First-principles data

When hexagonal La2Cu2PbSn [P-6m2] (ε_biax = +1.6% in the (0001) plane) is calculated with r2SCAN+D3(BJ), the N(E) within ~0.2 eV of EF is 0.222 states/eV per atom, the elastic strain energy is 5.861 meV/atom and the ⟨σ∥⟩ (tension positive) is 2.356 GPa.